DFT results

* Zn₆Ca₂SiGe (Amm2): DFT (r2SCAN) (remark: doubtful) mean distance to the nearest neighbour 2.599 Å
* MoBO₄ (I4̄), same cell size and shape as CrBO₄: DFT (r2SCAN) mean distance to the nearest neighbour 1.523 Å, mean distance from the Mo site to its 4 nearest neighbours 1.826 Å
* Pd₈MoV (P4/m), same cell size and shape as VMoNi₈: DFT (r2SCAN) mean distance to the nearest neighbour 2.476 Å, mean distance from the Pd site to its 12 nearest neighbours 2.502 Å
* GaAlCs₂C₄O₁₂ (P1̄), +2% uniaxial deformation along [100], cell otherwise fixed: DFT (r2SCAN) mean distance to the nearest neighbour 1.528 Å, shortest distance from Cs to its first shell of neighbours 3.024 Å, longest distance from Cs to its first shell of neighbours 3.118 Å